First-principles data

compound  symmetry  system  functional  remark  result
YNiB2  Amm2  at 6 GPa  PBEsol  -  density of states within about 0.2 eV of the Fermi level 0.680 states/eV per atom; mean Fermi velocity 2.598 10⁵ m/s
MgSn2S2Se  I4/mmm  -  HSE06  -  volume 23.9 Å³ per atom
VNbBr6  No. 139  -  optB86b-vdW+SOC  -  calculated band gap 0.00 eV
AlNi2Mg  No. 123  -  HSE06  -  density of states within about 0.2 eV of the Fermi level 0.347 states/eV per atom; mean Fermi velocity 6.091 10⁵ m/s; shear modulus (Hill average) 55.28 GPa; Young's modulus (Hill average) 143.8 GPa; elastic constant C11 174.5 GPa; elastic constant C12 89.29 GPa
Mg2AgGaSe4  I-42m  +2.25% shear strain between [100] and [001]  PBEsol  -  lowest optical phonon at the zone centre (negative if imaginary) 42.30 cm⁻¹; mean electronic relative permittivity 6.537; long-wavelength refractive index (mean over directions) 2.557
ordered Mg4.5Cd0.5In  No. 164  -  r2SCAN  -  density of states within about 0.4 eV of the Fermi level 0.388 states/eV per atom
TiAg3LiSe4  No. 215  -  PBEsol+U  -  static permittivity 12.7
AlPd2V  No. 225  -  LDA (VWN)  not the ground state  net moment 0.40 μB per atom